Simulation summary

DFT (r2SCAN) run on Hf4Zr2FeAs2 in Amm2, orthorhombic, -2% uniaxial strain along [010] finished: theoretical band gap = 0.00 eV